Crystal & System & Theory & Remark & Result \\
\hline
amorphous In-Ga-Zn oxide (In:Ga:Zn = 3:2:1) & Ga atom (bonded to 4 O; 3.01 Å from the defect) at an O vacancy with one H 2.4 Å away (charge -1; as H on metal; the missing O was bonded to 1 In, 1 Ga and 2 Zn; the metals nearest to the vacant site are In at 1.7 Å, In at 1.9 Å, Ga at 2.5 Å, In at 2.5 Å and In at 3.4 Å) & r2SCAN & not checked against measurements; a learned potential made the glass; it may ionize in a larger cell; metals trap two of the electrons, and in HSE06 such forms are almost never as stable as charge +1; without the cell's charged background, about 0.2 eV higher per unit of positive charge; with the core hole its sign may differ & initial-state Ga 1s binding-energy shift (relative to its element's mean in the defect-free film) -0.15 eV; initial-state Ga 1s binding-energy shift (relative to the same atom without the defect) 0.04 eV \\
amorphous In-Ga oxide (In:Ga = 1:2) & Ga atom (bonded to 4 O; to 5 O without the defect; 2.27 Å from the defect) at an O vacancy holding one H (charge +1; as H on metal; the missing O was bonded to 3 Ga; nearest metals Ga at 1.9 Å, Ga at 2.3 Å, Ga at 2.7 Å, Ga at 2.9 Å and Ga at 2.9 Å) & r2SCAN & not checked against measurements; a learned potential made the glass; without the cell's charged background, about 0.2 eV higher per unit of positive charge; with the core hole its sign may differ & initial-state Ga 1s binding-energy shift (relative to its element's mean in the defect-free film) -0.01 eV; initial-state Ga 1s binding-energy shift (relative to the same atom without the defect) 0.32 eV \\
a-GaZnO (Ga:Zn = 2:1) & Ga atom (with a share of the trapped electrons; neighbours O at 1.88 and 2.14 Å; H at 1.61 Å; nearest metal Zn at 2.46 Å; 1.19 Å from the defect) at an O vacancy with one H 2.2 Å away (charge -1; as H on metal; the missing O was bonded to 2 Ga and 1 Zn; the metals nearest to the vacant site are Ga at 1.2 Å, Zn at 1.9 Å, Ga at 2.4 Å, Ga at 2.7 Å and Zn at 3.1 Å) & r2SCAN & not checked against measurements; a learned potential made the glass; metals trap two of the electrons; without the cell's charged background, about 0.2 eV higher per unit of positive charge; with the core hole its sign may differ & initial-state Ga 1s binding-energy shift (relative to its element's mean in the defect-free film) 0.01 eV; initial-state Ga 1s binding-energy shift (relative to the same atom without the defect) -0.33 eV \\
amorphous Ga2O3 & Ga atom (bonded to 4 O; 3.27 Å from the defect) at an O vacancy (charge +2; the missing O was bonded to 3 Ga; nearest metals Ga at 1.6 Å, Ga at 2.5 Å, Ga at 2.7 Å, Ga at 3.2 Å and Ga at 3.3 Å) & r2SCAN & not checked against measurements; a learned potential made the glass; without the cell's charged background, about 0.2 eV higher per unit of positive charge; with the core hole its sign may differ & initial-state Ga 1s binding-energy shift (relative to its element's mean in the defect-free film) 0.29 eV; initial-state Ga 1s binding-energy shift (relative to the same atom without the defect) 0.09 eV \\
a-InGaO (In:Ga = 1:5) & Ga atom (bonded to 6 O; 3.74 Å from the defect) at an O vacancy holding one H (charge -1; as H on metal; the missing O was bonded to 1 In and 2 Ga; nearest metals Ga at 1.6 Å, Ga at 2.0 Å, In at 2.2 Å, Ga at 3.3 Å and Ga at 3.3 Å) & r2SCAN & not checked against measurements; a learned potential made the glass; metals trap two of the electrons, and in HSE06 such forms are almost never as stable as charge +1; without the cell's charged background, about 0.2 eV higher per unit of positive charge; with the core hole its sign may differ & initial-state Ga 1s binding-energy shift (relative to its element's mean in the defect-free film) -0.22 eV; initial-state Ga 1s binding-energy shift (relative to the same atom without the defect) 0.05 eV \\
a-InGaZnO₄ obtained at a quenching rate of 3 K ps⁻¹ & Ga atom (bonded to 4 O; to 5 O without the defect; 3.20 Å from the defect) at an O vacancy holding one H (charge -1; as H on metal; the missing O was bonded to 1 In, 1 Ga and 2 Zn; nearest metals Zn at 1.3 Å, Ga at 1.9 Å, Zn at 1.9 Å, In at 2.6 Å and Ga at 3.2 Å) & r2SCAN & not checked against measurements; a learned potential made the glass; it may ionize in a larger cell; metals trap two of the electrons, and in HSE06 such forms are almost never as stable as charge +1; without the cell's charged background, about 0.2 eV higher per unit of positive charge; with the core hole its sign may differ & initial-state Ga 1s binding-energy shift (relative to its element's mean in the defect-free film) -0.01 eV; initial-state Ga 1s binding-energy shift (relative to the same atom without the defect) -0.04 eV \\
a-GaZnO (Ga:Zn = 1:1) & Ga atom (bonded to 4 O; 3.80 Å from the defect) at an O vacancy holding two H (charge +2; as one H on metal and a hydroxyl; the missing O was bonded to 2 Ga and 1 Zn; nearest metals Ga at 1.8 Å, Zn at 2.2 Å, Ga at 2.9 Å, Zn at 3.1 Å and Ga at 3.2 Å) & r2SCAN & not checked against measurements; a learned potential made the glass; without the cell's charged background, about 0.2 eV higher per unit of positive charge; with the core hole its sign may differ & initial-state Ga 1s binding-energy shift (relative to its element's mean in the defect-free film) -0.19 eV; initial-state Ga 1s binding-energy shift (relative to the same atom without the defect) 0.03 eV \\
a-In–Ga–Zn–O with cation ratio In:Ga:Zn = 1:2:1 & Ga atom (bonded to 5 O; 2.51 Å from the defect) at interstitial H (charge -1; as a hydroxyl; nearest metals Ga at 2.2 Å, Zn at 2.4 Å, Zn at 2.5 Å, Ga at 2.5 Å and Zn at 2.6 Å) & r2SCAN & not checked against measurements; a learned potential made the glass; metals trap two of the electrons, and in HSE06 such forms are almost never as stable as charge +1; includes a lasting rearrangement of the glass; without the cell's charged background, about 0.2 eV higher per unit of positive charge; with the core hole its sign may differ & initial-state Ga 1s binding-energy shift (relative to its element's mean in the defect-free film) -0.10 eV; initial-state Ga 1s binding-energy shift (relative to the same atom without the defect) -0.18 eV \\
a-GaZnO (Ga:Zn = 1:5) & Ga atom (bonded to 4 O; 2.64 Å from the defect) at interstitial H (charge +1; as a hydroxyl; nearest metals Zn at 2.4 Å, Ga at 2.5 Å, Zn at 2.6 Å, Ga at 2.6 Å and Zn at 2.8 Å) & r2SCAN & not checked against measurements; a learned potential made the glass; without the cell's charged background, about 0.2 eV higher per unit of positive charge; with the core hole its sign may differ & initial-state Ga 1s binding-energy shift (relative to its element's mean in the defect-free film) 0.09 eV; initial-state Ga 1s binding-energy shift (relative to the same atom without the defect) 0.20 eV \\
a-In–Ga–Zn–O with cation ratio In:Ga:Zn = 1:3:6 & Ga atom (bonded to 4 O; to 5 O without the defect; 3.22 Å from the defect) at an O vacancy holding two H (charge +2; as one H on metal and a hydroxyl; the missing O was bonded to 1 Ga and 3 Zn; nearest metals Ga at 1.6 Å, Zn at 2.1 Å, Zn at 2.1 Å, Zn at 2.6 Å and In at 3.4 Å) & r2SCAN & not checked against measurements; a learned potential made the glass; without the cell's charged background, about 0.2 eV higher per unit of positive charge; with the core hole its sign may differ & initial-state Ga 1s binding-energy shift (relative to its element's mean in the defect-free film) 0.28 eV; initial-state Ga 1s binding-energy shift (relative to the same atom without the defect) 0.62 eV \\
a-In–Ga–Zn–O with cation ratio In:Ga:Zn = 4:1:1 & Ga atom (bonded to 4 O; 3.20 Å from the defect) at an O vacancy holding one H (charge +1; as H on metal; the missing O was bonded to 2 In, 1 Ga and 1 Zn; nearest metals Ga at 1.6 Å, Zn at 2.1 Å, In at 2.4 Å, In at 2.5 Å and Ga at 3.2 Å) & r2SCAN & not checked against measurements; a learned potential made the glass; without the cell's charged background, about 0.2 eV higher per unit of positive charge; with the core hole its sign may differ & initial-state Ga 1s binding-energy shift (relative to its element's mean in the defect-free film) 0.17 eV; initial-state Ga 1s binding-energy shift (relative to the same atom without the defect) 0.14 eV \\
amorphous In-Ga oxide (In:Ga = 2:1) & Ga atom (bonded to 5 O; 2.84 Å from the defect) at interstitial H (charge +1; as a hydroxyl; nearest metals Ga at 2.2 Å, Ga at 2.5 Å, In at 2.7 Å, In at 2.8 Å and Ga at 2.8 Å) & r2SCAN & not checked against measurements; a learned potential made the glass; without the cell's charged background, about 0.2 eV higher per unit of positive charge; with the core hole its sign may differ & initial-state Ga 1s binding-energy shift (relative to its element's mean in the defect-free film) 0.15 eV; initial-state Ga 1s binding-energy shift (relative to the same atom without the defect) 0.10 eV \\
a-In–Ga–Zn–O with cation ratio In:Ga:Zn = 1:3:2 & Ga atom (with a share of the trapped electrons; neighbours O at 1.92, 1.93 and 1.94 Å; nearest metal Zn at 2.56 Å; 1.55 Å from the defect) at an O vacancy (charge 0; the missing O was bonded to 2 Ga and 2 Zn; nearest metals Zn at 1.5 Å, Ga at 1.5 Å, Zn at 2.3 Å, Ga at 2.3 Å and Ga at 3.5 Å) & r2SCAN & not checked against measurements; a learned potential made the glass; with the core hole its sign may differ & initial-state Ga 1s binding-energy shift (relative to its element's mean in the defect-free film) -0.03 eV; initial-state Ga 1s binding-energy shift (relative to the same atom without the defect) -0.26 eV \\
a-In–Ga–Zn–O with cation ratio In:Ga:Zn = 2:1:3 & Ga atom (bonded to 4 O; 3.77 Å from the defect) at an O vacancy with one H 3.7 Å away (charge +1; as H on metal; the missing O was bonded to 3 In and 2 Zn; the metals nearest to the vacant site are Zn at 2.2 Å, In at 2.2 Å, In at 2.3 Å, In at 2.5 Å and Zn at 2.5 Å) & r2SCAN & not checked against measurements; a learned potential made the glass; without the cell's charged background, about 0.2 eV higher per unit of positive charge; with the core hole its sign may differ & initial-state Ga 1s binding-energy shift (relative to its element's mean in the defect-free film) 0.27 eV; initial-state Ga 1s binding-energy shift (relative to the same atom without the defect) 0.09 eV \\
a-In–Ga–Zn–O with cation ratio In:Ga:Zn = 1:4:1 & Ga atom (bonded to 4 O; 3.16 Å from the defect) at interstitial H (charge +1; as a hydroxyl; nearest metals Ga at 2.5 Å, Ga at 2.6 Å, Ga at 2.6 Å, Ga at 3.1 Å and Ga at 3.2 Å) & r2SCAN & not checked against measurements; a learned potential made the glass; without the cell's charged background, about 0.2 eV higher per unit of positive charge; with the core hole its sign may differ & initial-state Ga 1s binding-energy shift (relative to its element's mean in the defect-free film) 0.13 eV; initial-state Ga 1s binding-energy shift (relative to the same atom without the defect) 0.03 eV \\
amorphous In-Ga-Zn oxide (In:Ga:Zn = 1:1:4) & Ga atom (bonded to 4 O; 3.74 Å from the defect) at an O vacancy holding one H (charge -1; as H on metal; the missing O was bonded to 1 In and 2 Zn; nearest metals Zn at 1.6 Å, Zn at 1.8 Å, In at 1.8 Å, Zn at 2.8 Å and In at 2.9 Å) & r2SCAN & not checked against measurements; a learned potential made the glass; metals trap two of the electrons, and in HSE06 such forms are almost never as stable as charge +1; without the cell's charged background, about 0.2 eV higher per unit of positive charge; with the core hole its sign may differ & initial-state Ga 1s binding-energy shift (relative to its element's mean in the defect-free film) 0.14 eV; initial-state Ga 1s binding-energy shift (relative to the same atom without the defect) 0.09 eV \\
a-InGaO (In:Ga = 1:1) & Ga atom (neighbours O at 1.83, 1.84, 1.85 and 1.88 Å; nearest metal Ga at 2.81 Å), melt-quench model no. 8, without defects & r2SCAN & not checked against measurements; a learned potential made the glass & initial-state Ga 1s binding-energy shift (relative to its element's mean in the defect-free film) -0.03 eV \\